Computed values

Crystal, Symmetry, Case, experimental value, Method, Remark, Result
ZB indium phosphide, -, "(110) face, 16.6 Å thin film", bulk InP (F-43m): band gap = 1.35 eV (300 K), GLLB-SC, -, calculated band gap 1.99 eV
monoclinic InGaO3, "C2/m, monoclinic", "(001) face, 11.9 Å thin film", -, DFT-PBE, -, mean distance to the nearest neighbour 1.915 Å; distance between the film's outermost nuclei 10.94 Å; shortest distance between two atoms 1.834 Å
nickel disilicide (NiSi2), "P-3m1, trigonal", "(0001) face, 5.3 Å thin film", NiSi2 (Fm-3m): work function = 5.03 eV, DFT-PBE, -, work function 5.23 eV
Ga1 Sb1 Se2 Te1, "C2/m, monoclinic", "2D sheet, 2 monolayers", -, DFT (LDA), -, electron affinity 4.99 eV
HfTiO4, P21, "neutral O interstitial, 24-atom cell, from the pure elements", -, DFT-PBEsol, -, formation energy 1.71 eV
Cd1 Mg1 O4 Zn2, "Pm, monoclinic", -, -, SevenNet-l3i5+D3(BJ) (machine-learned potential), -, volume 13.1 Å³/atom
Cu3 In2 O6 Sc1, "C2/m, monoclinic", "(010) face, 14.8 Å thin film", -, r2SCAN+rVV10, -, ionization energy 4.30 eV
B1 In1 N1 Sb1, "P3m1, trigonal", -, -, rev-vdW-DF2, -, lowest optical phonon at the zone centre (negative if imaginary) 64.44 cm⁻¹
Au2 Cu9 Pt1, "P-3m1, trigonal", -, -, PET-MAD-S 1.6 (machine-learned potential), -, shear modulus (Hill average) 59.38 GPa; Young's modulus (Hill average) 155.7 GPa; elastic constant C11 231.6 GPa; elastic constant C12 98.04 GPa; elastic constant C13 83.20 GPa; elastic constant C33 246.4 GPa
Mn1 Ni2 Si1, "Fm-3m, cubic", "neutral Va_Si, 32-atom simulation cell", -, DFT-PBEsol, doubtful, net spin moment of the cell 30.79 μB
BaPtP, P213, -, -, PW91, -, density of states within about 0.4 eV of the Fermi level 0.389 states/eV per atom
zinc-blende gallium nitride, -, -, band gap = 3.3 eV (cubic), DFT-PBE, -, calculated widest gap near the Fermi level 1.736 eV; calculated gap between filled and empty levels 1.736 eV